Calculated properties

With DFT (LDA), we obtain for intermetallic MoPt (space group Pmma) a DOS near EF (about ±0.4 eV) of 0.703 states/eV per atom. With DFT (r2SCAN), we obtain for the cobalt zinc germanide CoZnGe (space group Amm2) a ΔHf of -0.02 eV atom⁻¹.